At the r2SCAN molecular dynamics level, the recoil ejection of RuCl from the surface of initially clean Ru(0001) with 1.3 Cl atoms added per nm² (kick along the outward normal to the group fragment of 1 Ru and 1 Cl as a whole with ligands that it shared with its neighbours, which has 9 Ru-Ru and 2 Cl-Ru bonds to the surface and whose Ru lies 1.95 Å below the highest atom, 0.76 nm² cell at 0 K, one trajectory after a recoil of 8.844 eV) shows a force pulling the fragment of 1 Ru and 1 Cl back (at 15.64 fs) of 3.26 eV/Å, a force pulling the fragment of 1 Ru and 1 Cl back (at 32.31 fs) of 2.63 eV/Å, a force pulling the fragment of 1 Ru and 1 Cl back (at 50.37 fs) of 2.71 eV/Å, a force pulling the fragment of 1 Ru and 1 Cl back (at 71.49 fs) of 2.53 eV/Å, a force pulling the fragment of 1 Ru and 1 Cl back (at 94.24 fs) of 2.29 eV/Å and a force pulling the fragment of 1 Ru and 1 Cl back (at 124.44 fs) of 1.86 eV/Å.
According to ωB97X-D3(BJ), the activated complex through which RhF6 and SiCl4 exchange ligands in the gas phase to form RhClF5 and SiCl3F (quartet path, step 1 of 2) has a Si-F distance (bond that the reaction forms) of 1.81 Å and a Si-F Mayer bond order (bond that the reaction forms) of 0.64.
According to ωB97X-D3(BJ), the vapor-phase ligand metathesis of GaH2(C2H5) with AlH3 giving GaH3 and AlH2(C2H5) has a Ga-C distance (reacting bond in the first reactant) of 1.97 Å, a Ga-C Mayer bond order (reacting bond in the first reactant) of 1.01, a Hirshfeld charge on the Ga in the first reactant of 0.42 e, a Al-H distance (reacting bond in the second reactant) of 1.59 Å, a Al-H Mayer bond order (reacting bond in the second reactant) of 0.95 and a Hirshfeld charge on the Al in the second reactant of 0.49 e.
At the r2SCAN+rVV10 level, polar orthorhombic Hf0.5Zr0.5O2 (space group Pca2_1) with 3.12% of the cations replaced by Al and 3.12% by P (0 GPa, Hf15Zr15AlPO64 quasirandom supercell, single configuration, single domain, 1-axis on the long axis, 3-axis on the polarization vector as defined from cubic fluorite) shows a clamped-ion piezoelectric constant e33 of 0.57 C/m², an internal-strain part of the piezoelectric constant e33 of -2.02 C/m² and a clamped-ion elastic constant C33 of 457 GPa.
At the r2SCAN level, an O atom (bonded to 4 In; 3.06 Å from the defect) at an O vacancy holding two H (charge 0; as two H on metals; the missing O was bonded to 3 In; nearest metals In at 1.8 Å, In at 2.2 Å, In at 2.3 Å, In at 3.1 Å and In at 3.3 Å) in amorphous indium zinc oxide with an atomic In:Zn ratio of 5:1 (remark: not checked against measurements; a learned potential made the glass; includes a lasting rearrangement of the glass; with the core hole its sign may differ) shows an initial-state O 1s binding-energy shift (relative to its element's mean in the defect-free film) of 0.22 eV and an initial-state O 1s binding-energy shift (relative to the same atom without the defect) of 0.19 eV.
At the LAK on r2SCAN geometries level, a Zn atom (bonded to 4 O; 3.43 Å from the defect) at an O vacancy (charge 0; the missing O was bonded to 1 Ga and 3 Zn; nearest metals Ga at 1.4 Å, Zn at 1.6 Å, Zn at 2.2 Å, Zn at 2.3 Å and Zn at 3.2 Å) in amorphous gallium zinc oxide with an atomic Ga:Zn ratio of 1:2 (remark: such values missed their lab check; a learned potential made the glass) shows a quadrupole coupling C_Q of ⁶⁷Zn of 39.7 MHz.
According to r2SCAN, an In atom (bonded to 5 O; 3.87 Å from the defect) at an O vacancy holding one H (charge -1; as H on metal; the missing O was bonded to 2 In, 1 Ga and 1 Zn; nearest metals In at 2.1 Å, Zn at 2.1 Å, Ga at 2.3 Å, In at 2.9 Å and Ga at 3.4 Å) in amorphous 2:3:1 indium-gallium-zinc oxide (remark: not checked against measurements; a learned potential made the glass; it may ionize in a larger cell; metals trap two of the electrons, and in HSE06 such forms are almost never as stable as charge +1; without the cell's charged background, about 0.2 eV higher per unit of positive charge; with the core hole its sign may differ) has an initial-state In 1s binding-energy shift (relative to its element's mean in the defect-free film) of -0.11 eV and an initial-state In 1s binding-energy shift (relative to the same atom without the defect) of 0.08 eV.
According to LC-ωPBE-D3(BJ)/SMD//B3LYP-D4, the aqueous cleavage of the Si-Si bond of Si(OH)-Si at a corner of a ten-atom cage cut from silicon and capped with H, as on a (111) face (a cluster model of silicon) by HF with H3O⁺ (associative mechanism, 3 additional explicit waters, preformed etchant complex at 1 mol/L) (remark: this method missed its lab check; the change with temperature is unreliable; a lower path may exist) has a log10 of the Eyring rate per bond in s⁻¹ (80 °C, 1 mol/L of preassociated etchant) of -8.2.
At the DD-PBE0 on HSE06 geometries level, a complex of Be at the Al position and Ge at the Al position (BeAl–GeAl) in aluminum nitride (charge -1, spin 1/2, about Cs symmetry, nucleus: Al with 4 N at 1.89 to 1.91 Å, 2.94 Å from the atom with the most spin, mean of 2 alike, the lower in isotropic coupling's size of 2 such) (remark: this charge is never the stable one) shows a quadrupole coupling eQVzz/h of ²⁷Al of -2.60 MHz and a net spin on the atom (in its Voronoi cell) of 0.001 electrons.
According to HSE06 on r2SCAN geometries, a Zn atom (bonded to 3 O; to 4 O without the defect; 3.40 Å from the defect) at an O vacancy with one H 2.2 Å away (charge -1; as H on metal; the missing O was bonded to 4 Zn; the metals nearest to the vacant site are Zn at 1.6 Å, Zn at 1.6 Å, Zn at 1.9 Å, Zn at 2.3 Å and Zn at 3.4 Å) in amorphous indium zinc oxide with an atomic In:Zn ratio of 1:5 (remark: such values missed their lab check; a learned potential made the glass; it may ionize in a larger cell; metals trap two of the electrons, and in HSE06 such forms are almost never as stable as charge +1) has a quadrupole coupling C_Q of ⁶⁷Zn of 55.5 MHz.
At the HSE06 level, the N interstitial (N_i) in zinc oxide (charge 0, spin 1/2, about Cs symmetry, nucleus: O with 4 Zn at 1.95 to 1.98 Å, 2.99 Å from the atom with the most spin, mean of 2 alike) shows a net p spin on the atom (in its PAW sphere) of 0.005 electrons.
According to ωB97M-V//ωB97X-D3(BJ), the gas-phase dissociative electron attachment e⁻ + Hf(NHtBu)(OMe)3 → Hf(NHtBu)(OMe)2⁻ + OCH3 (remark: not checked against measurements) has a thermochemical threshold energy at 0 K of 4.86 eV.
At the RPBE on r2SCAN geometries level, Sb on N's site in NbN (P-6m2) (rich limits set by the pure elements or spontaneous vacancies, ignoring other compounds) (remark: not checked against measurements) shows a solution energy (Nb-rich, Sb from bulk Sb) of 7.32 eV and a solution energy (N-rich, Sb from bulk Sb) of 9.23 eV.
According to r2SCAN+rVV10, In 2-mer on clean Ge(100) reconstructed p(2×2) with buckled dimers (most stable configuration found, no reaction with the surface) (remark: this method missed its lab check; may include a change of the surface itself) has a binding energy per atom against isolated adatoms (positive if bound) of 0.33 eV, an energy to detach one atom as an isolated adatom of 0.67 eV and a binding energy per atom against free atoms (positive if bound) of 2.86 eV.
According to RPBE//r2SCAN+rVV10, the reaction O-H* + O-SiH3* → (O)2SiH2* + H2 (later ligand exchange; following O-H* + SiH3(NiPr2) → O-SiH3* + HNiPr2; the grafted Si is bonded to two O of the surface) on hydroxylated m-HfO2(-111) slab carrying 2.3 terminal OH and 2.3 bridging OH groups per square nanometre (in-plane supercell area of 1.31 nm²) (remark: not checked against measurements; includes a rearrangement after desorption) has a desorption energy of the gaseous product of -0.52 eV.
At the transition-state theory with Eckart tunneling on ωB97M-V//ωB97X-D3(BJ) level, the gas-phase reaction CoCp(CO)2 + Si(OCH3)(OSiH3)3 → Co(CH3O)(CO)2 + Si(OSiH3)3(cyclo[CHCHCHCHCH]) (second reactant: a molecular model of a methoxy group; surface modeled: silica) (remark: not checked against measurements; a lower saddle may exist; needs a change of spin, so may be far slower; another path, which needs no crossing of spins, may set the rate) shows a log10 of the rate constant in cm³ molecule⁻¹ s⁻¹ (100 °C, triplet path, high-pressure limit) of -38.8, a log10 of the rate constant in cm³ molecule⁻¹ s⁻¹ (200 °C, triplet path, high-pressure limit) of -33.1, a log10 of the rate constant in cm³ molecule⁻¹ s⁻¹ (300 °C, triplet path, high-pressure limit) of -30.1 and a log10 of the rate constant in cm³ molecule⁻¹ s⁻¹ (400 °C, triplet path, high-pressure limit) of -28.1.
At the r2SCAN level, an extra Mg atom in amorphous HfO2 (charge +2, Fermi level at mid-gap, mean over cells' lowest sites) (remark: not checked against measurements; a learned potential made the glass; the glass settled further in some cells) shows a solution energy (against bulk Mg) of -2.80 eV and a solution energy (against a free Mg atom) of -4.51 eV.
At the HSE06 level, a regular Si-O bond near the interface of amorphous SiO2 on β-Ga2O3(-201) (1.7 Å into the amorphous SiO2 from interface 1, total charge 0, reaction: Si-O + HF → Si-F + H-O) (remark: one path at one site in one model; the bonds that change differ from those named; an end point may not be fully relaxed; not checked against measurements) shows an energy of the final state relative to the neutral site alone and HF in the gas of -0.92 eV.
According to r2SCAN with semicore states, a Ga atom (bonded to 5 O at 1.85 to 2.28 Å) in amorphous In-Ga oxide (In:Ga = 3:1) (defect-free, quenched sample 6) (remark: such values missed their lab check; a learned potential made the glass; the sign means little, as η is near 1) has a quadrupole coupling C_Q of ⁷¹Ga of 19.7 MHz.
According to HSE06 at r2SCAN's lattice, Ca on Ga's site next to N on O's site in β-Ga2O3 (C2/m) (charge +3, at a 6-fold site of Ga and a 3-fold site of O, C1 symmetry) has a mean distance from N to 2 O neighbours (for the defect's N) of 1.340 Å.
At the r2SCAN + Landauer transport level, the Σ9 (221) twin boundary in B20 CoSi (remark: this method missed its lab check on pure metals' clean boundaries; sensitive to the cell, as the crystal has few channels; may not be converged) shows a specific resistance of 43.7 fΩ m², a mean electron reflection probability of 74.5 % and a Landauer conductance per area of 0.01705 ×10¹⁵ S/m².
At the r2SCAN level, an O atom (neighbours Ga at 1.82 Å (which has 4 O), In at 2.07 Å (5 O), In at 2.19 Å (6 O)) in amorphous In-Ga-Zn oxide (In:Ga:Zn = 5:1:3) (defect-free, quenched sample 5) (remark: not checked against measurements; a learned potential made the glass) shows an initial-state O 1s binding-energy shift (relative to its element's mean in the defect-free film) of 0.16 eV.
At the ωB97M-V//ωB97X-D3(BJ) level, gaseous Rh(OH)3 shows a ground-state spin multiplicity of 1.
At the HSE06-D3(BJ) level, the band of the antisymmetric C-H stretch of CH3 bonded to Si (4 modes per cell) at the reacting site after the step SiMe3(NMe2) → SiMe3* + NMe2* on pristine MgO(100) (in-plane cell area of 1.4 nm²) (remark: such values missed their lab check in r2SCAN+rVV10; the product may have lower forms) shows a harmonic wavenumber (intensity-weighted mean) of 3132 cm-1.
At the HSE06 on r2SCAN geometries level, an O atom (bonded to 1 In and 3 Zn; 3.00 Å from the defect) at an O vacancy holding one H (charge -1; as H on metal; the missing O was bonded to 2 In and 2 Zn; nearest metals Zn at 1.9 Å, In at 1.9 Å, Zn at 2.1 Å, In at 2.4 Å and Zn at 2.7 Å) in amorphous indium zinc oxide with an atomic In:Zn ratio of 1:3 (remark: such values missed their lab check; a learned potential made the glass; it may ionize in a larger cell; metals trap two of the electrons, and in HSE06 such forms are almost never as stable as charge +1) shows a quadrupole coupling C_Q of ¹⁷O of 2.65 MHz.
According to HSE06, near-interfacial O_i defect in an a-HfO2/a-InGaZn4O7 stack (z = 4.0 Å into a-InGaZn4O7 (z = 0 at interface 2), nearest bonded atoms 1 O at q = +2 and 4 Zn at q = -2) (remark: one site in one model; not converged with the cell's size; this method missed its lab check; includes rebonding) has a mass-weighted displacement ΔQ between the charge states (+1/0) of 19.2 amu^½ Å.
At the PBEsol on HSE06 geometries level, B on Ga's site next to Zn on Ga's site in wurtzite GaN (P63mc) (charge 0, spin 1/2, about C1 symmetry, nucleus: Ga with 4 N at 1.92 to 1.94 Å, 1.94 Å from the atom with the most spin) shows a quadrupole coupling eQVzz/h of ⁶⁹Ga of 8.65 MHz and a net spin on the atom (in its Voronoi cell) of 0.001 electrons.
According to r2SCAN+rVV10, the reaction O-H* + O-Zr(C5H5)(NMe2)2* → (O)2Zr(C5H5)(NMe2)* + HNMe2 (later ligand exchange; following O-H* + ZrCp(NMe2)3 → O-Zr(C5H5)(NMe2)2* + HNMe2; the grafted Zr is bonded to one O of the surface) on Si(100)-2×1 saturated with coadsorbed OH and H (one pair per dimer, all OH on one side of the row) (in-plane supercell area of 1.18 nm²) (remark: may be largely strain) has a zero-point correction to the reaction energy (to the separated products) of 0.01 eV.
According to optB88-vdW//rev-vdW-DF2, Pt(CH3)2(CO)2* dissociation into Pt(CH3)2(CO)* and CO* on Pt(111) (remark: this method puts whole depositions too far uphill) has a reaction energy (each species adsorbed separately) of -0.23 eV.
According to r2SCAN+rVV10, a Si atom (in C2H6NSi; bonded to N, and to 3 Mo of the surface) of reacted SiH3(NMe2) (split into C2H6NSi (on Mo) and 3 × H (on Mo)) on bare Mo(110) (coverage 0.89 per nm²) (remark: other products may be lower) has a bond length Si-N of 1.70 Å, a shortest bond length Si-Mo (to the surface) of 2.47 Å, a longest bond length Si-Mo (to the surface) of 2.57 Å and a height above the adsorbate-free surface's top heavy atom of 1.8 Å.
At the PBEsol ΔSCF on HSE06 geometries level, an O atom (bonded to 3 Hf at 2.00 to 2.29 Å; 2.4 Å from the defect's centre; 1.7 Å into the amorphous HfO2 from the interface) at interstitial H (charge -1; 0.4 Å into the amorphous SiO2 from the interface) in a stack of a-HfO2-coated a-SiO2 (remark: atoms' shifts narrowly missed their lab check; one small model of the interface; includes a wider rearrangement of the stack) shows a final-state (screening) part of the O 1s shift (relative to the same atom without the defect) of -0.51 eV.
At the r2SCAN+rVV10//rev-vdW-DF2 level, CoH(PF3)4 adsorbed on Si-terminated CoSi2(111) precovered with 6.1 Co per nm² (1.49 nm² cell) (remark: the same calculation in rev-vdW-DF2 missed its lab check on clean surfaces; may include the slab's own magnetism; an adsorbed state may be short-lived; it binds differently on the clean surface) shows a change in adsorption energy from the clean surface (positive if weaker) of -0.53 eV.